- Ni4CdGe in P-6m2, hexagonal: DFT (PBEsol) unit-cell edge length a 4.112 Å, c 5.040 Å, ρ 9.447 g cm⁻³, average nearest-neighbor distance 2.401 Å
- CaYAl8 in Cmmm, orthorhombic: DFT (PBEsol) mean density of states in a window of roughly ±0.2 eV centred on EF 0.532 states/eV per atom
- Sr4ReCrO8 in P4/mmm: PBE+U enthalpy of formation -2.76 eV per atom
- Y2FeAl3 in R-3m, rhombohedral: r2SCAN+rVV10 average volume per atom 19.3 Å3/atom
- GeSi11 in P-4m2, tetragonal: revPBE harmonic mean of the directional hole effective masses 0.207 mₑ
- CoCl2 in C2/m, on the lattice of FeCl2: PBE+D2 largest atomic spin magnetic moment 2.474 μ_B; vs experiment: unstrained CoCl2 (rhombohedral, R-3m): ordered moment 3.1 μB (for Co, neutron diffraction)
- Al5P3As2 in I-4m2: PET-MAD-S 1.6 (machine-learned potential) lowest ω_opt(Γ) (< 0 if imaginary) 81.31 1/cm
- ordered In0.5Ga0.5Sb in F-43m, cubic: PBEsol+D3 average volume per atom 31.5 Å3/atom
- MnS in Cmc21: WC net spin moment 0.00 μ_B/atom
- PI3 in R-3, -1.5% uniaxial strain along [1-100]: PBEsol+D3(BJ) theoretical band gap 1.87 eV
- NaLaSi4 in Pmmm, orthorhombic: DFT (PBEsol) theoretical band gap 0.00 eV
- HfRhGe in P-62m, hexagonal, (0001) in-plane biaxial strain of +0.75%: r2SCAN meta-GGA εzz (z normal to the (0001) plane) -0.895 %
- hexagonal FeSe, (0001) in-plane biaxial strain of -0.75%: DFT (PBE) mean density of states in a window of roughly ±0.2 eV centred on EF 1.122 states/eV per atom, ⟨vF⟩ 2.920 10⁵ m/s, spin polarization ratio near the Fermi energy -43.50 %, largest atomic spin magnetic moment 2.244 μ_B, strain-induced change in total energy 0.954 meV per atom, direction-averaged in-plane stress σip (positive for tension) -1.209 GPa
- Y3TaO7 in C2221, +2% uniaxial strain along [010], other dimensions held: DFT (PBEsol) harmonic mean of the directional hole effective masses 1.808 mₑ, strain-induced change in total energy 4.336 meV per atom, uniaxial tensile stress (negative in compression) 5.607 GPa
- HfSn2SiO8 in Pmmm: rSCAN harmonic mean of the directional hole effective masses 2.045 mₑ
- HgZnSe2 in P3m1: PET-OMat-S (machine-learned potential) enthalpy of formation -0.42 eV per atom